| Formula | Symmetry | Functional | net magnetic moment μ [Bohr magnetons per atom] |
|---|---|---|---|
| TaCoPd | C2/m, no. 12 | r2SCAN meta-GGA | 0.00 |
| InCrUO6 | P-31c, no. 163 | r2SCAN+U | 0.33 |
| Tl3Bi2NpTe6 | C2/m, no. 12 | r2SCAN+rVV10 | 0.00 |
| Rb3Ce2US6 | C2/m, no. 12 | r2SCAN+rVV10 | 0.00 |
| Ca2NiWO6 | P21/c, no. 14 | r2SCAN+U | 0.00 |
| KSn2VCl8 | P-1, no. 2 | r2SCAN+U+rVV10 | 0.17 |
| Ti5Nb2Pt | I4/mmm, no. 139 | r2SCAN meta-GGA | 0.00 |
| FrCeSe2 | R-3m | r2SCAN+rVV10 | 0.00 |
| Hf3Zr3MnSn2 | P-62m, no. 189 | r2SCAN meta-GGA | 0.31 |
| Ti2CoPt | P4/mmm, no. 123 | r2SCAN meta-GGA | 0.04 |
| Na2MnZr2Se6 | C2/m, no. 12 | r2SCAN+rVV10 | 0.00 |
| K4CeU3S8 | R-3m | r2SCAN+rVV10 | 0.62 |